DFT results

We ran TASK on N on O's site with added H near the interface of amorphous Al2O3 on bixbyite In2O3(001) (7.2 Å into the bixbyite In2O3 from interface 1) (remark: one site in one model; shallow levels aren't counted; the passivant doesn't stay bonded at the defect) and found that its energetically favoured defect charge with the Fermi level at the VB edge of bixbyite-type In2O3 is 4 e and its energetically favoured charge state with the Fermi level at the CB edge of bixbyite-phase In2O3 is 0.00 e.